Computed values

(110)-oriented TiPd surface in P4/mmm, 9.9 Å thick by r2SCAN+rVV10 => D(E) averaged from about 0.2 eV below to about 0.2 eV above EF 1.462 states/eV per atom